| Crystal | Symmetry | System | Theory | Remark | Result | lab value |
|---|---|---|---|---|---|---|
| ThSe3 | P21/m | (001) surface | r2SCAN+rVV10 | - | E_vac − E_VBM 6.3 eV | - |
| ScHf₆N₈ | Fm3̄m | Alᵢ center | r2SCAN | - | binding energy of a single interstitial Al atom 1.63 eV; single-Al insertion potential 0.54 V; relaxation volume of one Al interstitial 0.3 Å³; Al-induced change in net cell magnetic moment (one atom added) 0.00 μ_B | - |
| Cu₂ZnIn₂S₅ | Cm | - | derived from HSE06, and from the study of doping limits (r2SCAN+rVV10, against HSE06's band edges) | - | separation of the n-type and p-type Fermi-level pinning energies 0.81 eV | - |
| Mg₄Mo₂O₉ | C2/c | - | HSE06 | without spin-orbit coupling | HSE06 Fermi surface complexity factor for electrons 1; HSE06 electron effective mass along the lightest direction 5.90 m₀; HSE06 electron effective mass along the heaviest direction 12.12 m₀; smallest HSE06-calculated vertical energy difference between the electron band and the next band near the CB edge 0.00 eV; assured n-type complexity factor calculated with the HSE06 hybrid functional 1; assured electron density-of-states effective mass (HSE06) 6.51 m₀ | - |
| CuSi | Immm | - | PBEsol | - | magnetization M 0.0 μB/atom | - |
| CsAgCO₃ | Ibca | - | r2SCAN+rVV10 | - | magnetization M 0.0 μB/atom | - |
| iron orthogermanate | Fd3̄m | ion: H, by: interstitial, directions: 1 | a search for hops corrected in HSE06 (with a learned potential, which alone relaxed some or all structures) | - | HSE06 diffusion barrier for interstitial hydrogen along the most favourable path 0.18 eV | - |
| GaMo4Se4S4 | F-43m | (100) surface | r2SCAN | - | surface energy γ 0.4 J/m2 | - |
| PTe₁₆Se₇O₅₆ | Cm | - | HSE06+D3 | - | average volume per atom 15 Å³ per atom | - |
| (131)-oriented ZrInSn surface | Cmcm | slab: large | r2SCAN | - | meta-GGA (r2SCAN) adsorption energy for *F -1.968 eV | - |
| Zn₁₅SnSi₈O₃₂ | P1 | - | r2SCAN | - | r2SCAN high-frequency relative permittivity 3.19 | - |
| ZnCo₃Fe₈O₁₆ | P4̄m2 | - | r2SCAN | - | ΔHf -1.5 eV per atom | - |
| HgCd₄O₅ | R3̄m | - | r2SCAN | - | magnetization M 0.0 μB/atom | - |
| wadsleyite-type manganese orthogermanate | - | - | r2SCAN | - | calculated density 5.16 g/cc; energy relative to competing phases 8 meV/atom; cohesive energy per atom 5.01 eV per atom | density 5.13 g/cm³ (β, modified spinel, X-ray density, quenched from high pressure, X-ray diffraction) |
| MgCdTe₂ | P4̄m2 | - | r2SCAN+rVV10 | - | ΔHf -0.8 eV per atom | - |
| RbYBr₄ | C2/c | Ba_Rb center | the study of a defect in HSE06 (in r2SCAN+rVV10's lattice) | - | acceptor transition level of the defect above the valence band maximum (HSE06) 4.73 eV; HSE06 trap depth of the deepest defect level, relative to the nearest band edge 0.83 eV; dopant donor ionisation energy from the conduction-band edge calculated with HSE06 0.83 eV | - |
| tricalcium tungstate | R3̄ | - | r2SCAN+U | - | incompressibility 118 GPa | - |
| Cu2BeSnS4 | I-4 | - | HSE06 | - | calculated lowest direct bandgap 1.77 eV; calculated band gap with SOC 1.77 eV | - |
| Ca₂BiCrO₆ | P2₁/c | - | r2SCAN+U | - | magnetization M 0.0 μB/atom | - |
| Hf₄Co₂In₅ | P2/m | - | r2SCAN | - | largest atom-resolved magnetic moment 0.92 μ_B; Js 0.00 T; magnitude of the spin polarization at the Fermi level 0.00 %; lowest energy among non-FM spin configurations, referenced to FM -25 meV per magnetic atom | - |
| B₂AsP | I4̄2d | - | an optimally tuned hybrid (PBE-based) | - | SR exact-exchange weight from optimal tuning 23.6 %; spread Ω of the Wannier function used in the optimal tuning 3.05 Å² | - |
| BeCdSi₂P₄ | I4̄ | - | r2SCAN | - | shear modulus 56 GPa; E 139 GPa | - |
| NaNpO₄ | Cmmm | - | r2SCAN | - | average volume per atom 14 Å³ per atom | - |
| Mg₂CdZnSe₄ | I4̄2m | - | an optimally tuned hybrid (PBE-based) | - | SR exact-exchange weight from optimal tuning 38.0 %; spread Ω of the Wannier function used in the optimal tuning 2.76 Å² | - |